| Compound | Symmetry | System | Theory | Unit-cell edge length a [Å] | Lattice parameter b [Å] | c lattice constant [Å] | avg. dopant–NN distance (6 neighbors) [Å] | Relative change in volume per atom [%] |
|---|---|---|---|---|---|---|---|---|
| Pb$_{5}$SnSe$_{6}$ | P2/m, monoclinic | Al replacing Pb (site 3 of 3), 1 in 10 | PBE | 7.516 | 4.383 | 10.51 | 2.688 | -2.782 |